Simulation summary

[r²SCAN] GdGeO (C2/m), same cell size and shape as GdSiO: highest zone-centre vibration of the computed cell = 501.0 cm⁻¹, largest spin moment on one atom = 6.905 μB
[MACE-MPA-0 (machine-learned potential)] RuC2 (Immm): highest zone-centre vibration of the computed cell = 1134 cm⁻¹
[HSE] SrCa2P2 (P-3m1): highest zone-centre vibration of the computed cell = 272.4 cm⁻¹
[PET-OMat-S (machine-learned potential)] WRhO4 (Cmmm), same cell size and shape as WCrO4 (remark: doubtful: it relaxed to a cell whose proportions differ from the given one's by over 8%): highest zone-centre vibration of the computed cell = 791.4 cm⁻¹
[MACE-MPA-0 (machine-learned potential)] NaLi5O6 (Cm): highest zone-centre vibration of the computed cell = 828.7 cm⁻¹, energy of mixing from LiO and NaO in the C2/m structure = 19.07 meV/atom
[PET-OMat-S (machine-learned potential)] PdSn2 (Fm-3m): highest zone-centre vibration of the computed cell = 145.0 cm⁻¹
[PET-OMAD-S (machine-learned potential)] BaLaS2 (C2/m): highest zone-centre vibration of the computed cell = 245.7 cm⁻¹
[HSE] Ni4SnSiO8 (F-43m): highest zone-centre vibration of the computed cell = 790.9 cm⁻¹, largest spin moment on one atom = 1.733 μB, energy of mixing from Ni2SiO4 and Ni2SnO4 in the Fd-3m structure = 21.24 meV/atom
[GGA-PBEsol] Zn8SnGe3O16 (Cm): highest zone-centre vibration of the computed cell = 733.1 cm⁻¹, energy of mixing from Zn2GeO4 and Zn2SnO4 in the Imma structure = 1.480 meV/atom
[PET-OMAD-S (machine-learned potential)] Cu6AsN (Fm-3m): highest zone-centre vibration of the computed cell = 631.4 cm⁻¹
[r²SCAN] Cd2Hg2SSeTe2 (Amm2): highest zone-centre vibration of the computed cell = 222.7 cm⁻¹, energy of mixing from Hg4SSeTe2 and Cd4SSeTe2 in the Amm2 structure = 4.995 meV/atom
[PET-OMat-S (machine-learned potential)] MnInCd (Pmmm), same cell size and shape as MnInAl: highest zone-centre vibration of the computed cell = 300.0 cm⁻¹
[GGA-PBEsol] SrCa2Se3 (P-3m1) (remark: doubtful: it relaxed to a cell whose proportions differ from the given one's by over 8%): highest zone-centre vibration of the computed cell = 250.1 cm⁻¹
[N12] ordered Al0.75In0.25N (P-43m): highest zone-centre vibration of the computed cell = 694.7 cm⁻¹, energy of mixing from AlN and InN in the F-43m structure = 64.35 meV/atom
[r²SCAN] ordered AlAs0.25Sb0.75 (Pmm2): highest zone-centre vibration of the computed cell = 354.4 cm⁻¹
[PET-OMat-S (machine-learned potential)] Mn4CoGa (C2/m): highest zone-centre vibration of the computed cell = 289.2 cm⁻¹